Mo(NMe2)4 adsorbed on dried amorphous SiO2, with strained, exposed Si and 1.4 free OH per nm², coverage 0.69 per nm², reacted: split into MoC6H18N3 (on O) and C2H6N (on Si), 1 Mo-N bond opened by rev-vdW-DF2//r²SCAN+rVV10 (remark: the same calculation in r2SCAN+rVV10 missed its lab check; one small patch, and a learned potential made the glass; the surface is metastable, as it has a lower form; other products may be lower) => ΔE_ads, reactive, from the gas phase (exothermic < 0) -2.29 eV
Ge(100)-(2×1) with coadsorbed OH and H (one pair per dimer, all OH along one edge of the dimer row), band of the Hf-N stretch of N bonded to two C and Hf (mixed with the rock of CH3 bonded to N; skeletal bend at N bonded to two C and Hf; the 2nd highest in wavenumber of 3 such; one mode per cell) at the reacting site after the step O-H* + Hf(NEtMe)4 → O-Hf(NEtMe)3* + HNEtMe, simulation cell of 1.3 nm² by PBEsol (remark: the product may have lower forms) => avg. bond length (stretching bonds) 2.048 angstrom
Cu(110) slab, initially bare, with H surface coverage of 1.4 atoms per square nanometre, reaction H(g) → H(surface), cell area 0.72 nm² by r²SCAN+rVV10 (remark: this method missed its lab check) => mean ΔE_rxn from zero up to this coverage -2.63 eV
beta-gallium oxide (#12), point defect Cu_{Ga}, charge -1, spin 1/2, on the Ga site with 6 O at a mean 2.00 Å, about C1 symmetry, nucleus: Cu with 6 O at 1.95 to 2.25 Å, part of the defect and with the most spin by r²SCAN on HSE06 geometries => local spin population from Voronoi analysis 0.726 electrons
amorphous HfO2 with 6.7 F per nm², ligand transfer F* + SiHCl(CH3)2 → H* + SiFCl(CH3)2, which hands H to a top Hf atom (originally bonded to 5 F and 1 O), 1.19 nm² cell by HSE06-D3(BJ)//r²SCAN+rVV10 (remark: r2SCAN+rVV10 missed its lab check on barriers; a higher saddle may lie on the way; one patch of a glass that a learned potential made; the barrier may be largely the molecule's release from another site; the surface is metastable, as it has a lower form) => barrier height measured from the adsorbed state 1.55 eV, transition-state energy relative to the separated reactants 0.38 eV, Ea,rev (from the adsorbed products) 0.11 eV, largest cumulative energy rise from any state to a later one on the reaction and desorption pathway 1.90 eV
one Cu adatom at the A step of Al(111), the step with a square microfacet by PBEsol (remark: the same calculation in r2SCAN+rVV10 missed its lab check on metal adatoms) => adsorption energy at the step foot, relative to the free atom (negative = bound) -4.095 eV
surface reaction CH₂CO(ads) + O(ads) → CHCO(ads) + OH(ads) on Ir(111) by rev-vdW-DF2 => breaking C-H bond distance at the TS 1.38 angstrom, forming H-O bond distance at the TS 1.23 angstrom, rigid-slab imaginary frequency at the first-order saddle point, given as a positive number 1402 cm^-1, net atomic Bader charges summed over the adsorbate in the transition state -0.80 e, ZPVE correction to the forward barrier height -0.17 eV
amorphous ternary oxide containing indium and zinc in a mole ratio of 1 to 1, Zn atom (neighbours O at 1.95, 1.98 and 2.12 Å; H at 1.63 Å; nearest metal In at 2.95 Å; 1.63 Å from the defect) at an O vacancy holding one H (charge +1; as H on metal; the missing O was bonded to 1 In and 3 Zn; nearest metals Zn at 1.9 Å, Zn at 2.0 Å, Zn at 2.1 Å, Zn at 2.7 Å and In at 3.0 Å) by r2SCAN (remark: not checked against measurements; a learned potential made the glass; includes a lasting rearrangement of the glass; without the cell's charged background, about 0.2 eV higher per unit of positive charge; with the core hole its sign may differ) => initial-state Zn 1s core-level binding energy shift relative to the Zn average in the defect-free film 0.57 eV, initial-state Zn 1s core-level shift (CLS) from the same atom's binding energy in the pristine structure 0.58 eV
reaction of adsorbed NH₃ with adsorbed O to give adsorbed NH₂ and OH on silicon-terminated IrSi(011) (lattice constants b < a < c) by optB88-vdW//rev-vdW-DF2 (remark: not checked against measurements) => reaction energy with each species adsorbed separately -1.12 eV
amorphous ternary oxide containing gallium and zinc in a mole ratio of 5 to 1, O atom (bonded to 2 Ga and 1 Zn; 3.02 Å from the defect) at interstitial H (charge -1; as a hydroxyl; nearest metals Ga at 2.6 Å, Zn at 2.7 Å, Ga at 3.1 Å, Ga at 3.2 Å and Ga at 3.3 Å) by r2SCAN (remark: not checked against measurements; a learned potential made the glass; metals trap two of the electrons, and in HSE06 such forms are almost never as stable as charge +1; includes a lasting rearrangement of the glass; without the cell's charged background, about 0.2 eV higher per unit of positive charge; with the core hole its sign may differ) => initial-state O 1s core-level binding energy shift relative to the O average in the defect-free film -0.16 eV, initial-state O 1s core-level shift (CLS) from the same atom's binding energy in the pristine structure -0.15 eV
c-silicon, (Cᵢ–Fᵢ) defect complex, charge 0, spin 1/2, about Cs symmetry, nucleus: Si with 1 C at 1.87 Å and 3 Si at 2.32 to 2.47 Å, 1.87 Å from the atom with the most spin by r²SCAN on HSE06 geometries (remark: sensitive to the k-mesh; the isotropic part lacks core polarization) => Fermi-contact hyperfine coupling a for silicon-29 28.2 MHz, anisotropic part b of the silicon-29 hyperfine interaction (where A∥ = a + 2b) 0.69 MHz
BH₂F/Ru(0001) adsorption system by rev-vdW-DF2 (remark: a bond is so stretched that an adsorbate may be little more than its pieces) => adsorption-induced change in zero-point energy -0.08 eV, adsorbate net charge from Bader charge analysis -0.25 e, work function change upon adsorption at one adsorbate per 1.02 nm² 0.12 eV, highest harmonic vibrational frequency of the adsorbate 1858 cm^-1
amorphous phase of In-Ga-Zn-O with 1:3:6 cation stoichiometry, Zn atom (neighbours O at 1.90, 1.90, 2.04 and 2.19 Å; nearest metal Ga at 2.82 Å; 2.99 Å from the defect) at interstitial H (charge +1; as a hydroxyl; nearest metals Zn at 2.5 Å, Zn at 2.5 Å, In at 2.7 Å, Ga at 2.9 Å and Zn at 3.0 Å) by HSE06 ΔSCF on r²SCAN geometries (remark: not checked against measurements; a learned potential made the glass; the structure isn't a minimum in HSE06; without the cell's charged background, about 0.2 eV higher per unit of positive charge) => Zn 2p core-level shift (CLS) from the mean Zn binding energy in the pristine film 0.31 eV
electron-attachment-induced fragmentation of vapor-phase AlCl₂(NiPr₂) into AlCl(NiPr₂)⁻ and neutral Cl by B2GP-PLYP-D3(BJ)//ωB97X-D3(BJ) (remark: not checked against measurements) => thermochemical onset at 0 K 3.42 eV
SiMe3(NMe2) adsorbed on bare anatase TiO2(101), not dissociated, surface concentration 0.86E14 cm-2 by r²SCAN+rVV10 => Q_Bader(adsorbate), net 0.12 e, vacuum-level change caused by the adsorbate -0.89 eV
amorphous ternary oxide containing indium and zinc in a mole ratio of 5 to 1, In atom (bonded to 5 O at 2.00 to 2.24 Å), melt-quench model no. 2, without defects by HSE06 on r²SCAN geometries (remark: such values missed their lab check, which had only other elements; a learned potential made the glass) => quadrupole coupling constant C_Q of ¹¹⁵In -228 MHz
gold–lead neutral-atom pair in isolation, lowest state identified, atoms colliding head-on, vs. initial relative kinetic energy by scalar-relativistic r²SCAN (remark: not checked against measurements) => closest-approach distance at 300 eV 1.066 angstrom, closest-approach distance at 1000 eV 0.808 angstrom, closest-approach distance at 3000 eV 0.605 angstrom
electron-induced dipolar dissociation of gaseous RuClBr into Cl⁻ and RuBr⁺ by ωB97M-V//ωB97X-D3(BJ) (remark: not checked against measurements) => thermochemical onset at 0 K 8.38 eV
amorphous ternary oxide containing gallium and zinc in a mole ratio of 1 to 2, O atom (of a hydroxyl; neighbours Ga at 1.92 Å (which has 4 O), Zn at 1.98 Å (4 O); H at 0.969 Å; 0.97 Å from the defect) at interstitial H (charge -1; as a hydroxyl; nearest metals Ga at 2.3 Å, Zn at 2.4 Å, Ga at 2.7 Å, Ga at 2.8 Å and Zn at 2.9 Å) by r2SCAN (remark: such values missed their lab check; a learned potential made the glass; metals trap two of the electrons, and in HSE06 such forms are almost never as stable as charge +1) => oxygen-17 quadrupolar coupling C_Q -6.44 MHz, EFG tensor asymmetry 0.61
a-InGaZnO₄ (low density, 4.75 g/cc), O atom (bonded to 1 In, 1 Ga and 1 Zn; 3.27 Å from the defect) at an O vacancy (charge +2; the missing O was bonded to 1 In and 2 Ga; nearest metals In at 2.0 Å, Ga at 2.7 Å, Ga at 3.0 Å, Ga at 3.2 Å and Ga at 3.7 Å) by HSE06 on r²SCAN geometries (remark: such values missed their lab check; a learned potential made the glass; includes a lasting rearrangement of the glass) => oxygen-17 quadrupolar coupling C_Q 5.46 MHz
ordered Hf₀.₅Zr₀.₅O₂ (#7), (V_{Hf}–Hᵢ) defect complex, polar orthorhombic phase, Hf and Zr in alternate (001) planes, charge -1, atom: O with 1 H at 0.98 Å and 2 Zr at 2.09 to 2.17 Å, 1.0 Å from the defect by HSE06 ΔSCF on r²SCAN geometries (remark: such values missed their lab check) => O 1s XPS chemical shift vs. the equivalent site in the defect-free crystal 1.21 eV, ΔEB(O 1s) relative to the perfect-crystal O site average 0.97 eV
sapphire (alumina), point defect S_{O}, spin magnetic moments of 1 and 0 μB in charge states +3 and +2, respectively, metastable in charge state +3 by HISS (remark: one charge is never the lowest (negative U); such values missed their lab check) => vertical transition energy for radiative electron capture, initial charge state +3 6.42 eV, vertical valence-band-to-defect transition energy, initial charge +3 3.03 eV
gaseous acetylacetone (enol) (Hacac), C atom (bonded to 3 H and C; C-C 1.49 Å), gas phase, single molecule by RPBE ΔSCF on r²SCAN+rVV10 geometries => binding energy Eb of the carbon 1s level with respect to the vacuum level on a scale anchored to one measured peak 291.12 eV, C 1s binding energy shift relative to C bonded to 4 H in gas-phase CH₄ 0.28 eV
Mg-substituted polar orthorhombic ZrO₂ with Mg on 3.12% of cation sites and 1.56% of the O sites vacant to compensate it, Zr₃₁MgO₆₃ SQS (one configuration), (111) film strained biaxially by 0%, collective polarization reversal with role reversal of polar and spacer layers by LDA (remark: not checked against measurements) => energy barrier to polarisation reversal, ΔEb 41.0 meV per formula unit, end-point energy difference of the switching path (final minus initial) at fixed dopant arrangement 21.6 meV per formula unit, Ps along c (ΔP/2) 52.1 μC cm⁻²